CdHg3MgS5 (Imm2, no. 44), Ag substitutional on Hg (site 3 of 3), 6.67% Ag doping by r2SCAN meta-GGA → unit-cell edge length a 4.143 angstrom, length of lattice vector b 4.139 angstrom, cell parameter along the c axis 29.22 angstrom, avg. dopant–NN distance (4 neighbors) 2.528 angstrom, change in cell volume per atom -0.501 %
Al4InSb5 (P1, no. 1), neutral vacant Al site (site 4 of 4), 30-atom supercell, referenced to the pure elements by r2SCAN meta-GGA (remark: doubtful: it includes the strain energy of another functional's geometry) → defect formation energy 2.2 eV